[r2SCAN+U] CaNiO3 (Pnma, No. 62): calculated density = 4.43 g cm⁻³, energy above the convex hull of competing phases = 12 meV atom⁻¹
[r2SCAN+rVV10] CsFeTe2 (I-4m2, No. 119): formation energy = -0.59 eV per atom
[r2SCAN+rVV10] LiBa3Rh (P63/mmc, No. 194): isochoric thermal pressure coefficient γV at 300 K from r²SCAN = 0.81 MPa/K
[r²SCAN] Mn10Al11Si9 (P4): magnetic moment per atom = 0.03 μ_B/atom
[r2SCAN+rVV10] Ba2AuN (Cmcm, No. 63): cell volume per atom = 26.8 Å^3/atom
[r²SCAN] La8TiP (C2, No. 5): magnetic moment per atom = 0.00 μ_B/atom
[r²SCAN] TiW5C6 (R-3m, No. 166): formation energy = -0.27 eV per atom
[r²SCAN] SrMg2FeH8 (P-3m1): calculated density = 2.94 g cm⁻³, energy above the convex hull of competing phases = -25 meV atom⁻¹, cohesion energy = 2.82 eV per atom
[r²SCAN] Li5YO4 (Pmmn, No. 59): calculated density = 2.73 g cm⁻³, cohesion energy = 4.61 eV per atom
[r2SCAN with spin-orbit coupling in second variation] YCo2 (P63/mmc, No. 194): r2SCAN m_orb at the site with the largest local moment = 0.087 μ_B
[GGA-PBE] Y2GeTe (R-3m, No. 166): calculated density = 5.66 g cm⁻³, energy above the convex hull of competing phases = -42 meV atom⁻¹, cohesion energy = 4.85 eV per atom, DOS at the Fermi level = 0.15 per eV per atom
[r²SCAN] CaYbZn2In2 (P-3m1, No. 164): formation energy = -0.47 eV per atom
[r2SCAN+U] NaFeF4 (I41md, No. 109): calculated density = 3.41 g cm⁻³, energy above the convex hull of competing phases = 37 meV atom⁻¹ [measured: NaFeF4 (NaNbO2F2 type, P21/c): density = 3.28 g/cm³ (single crystal, measured density)]
[PBEsol's bands and phonons, by Fröhlich's formula] vacancy-ordered double perovskite Cs2TeCl6: Fröhlich coupling constant α of the more strongly coupled carrier = 7.6
[r²SCAN] Lu2TeO6 (P212121, No. 19): formation energy = -2.75 eV per atom
[HSE] Ca4CdSb4 (Cmce, No. 64): computed Eg^dir = 0.31 eV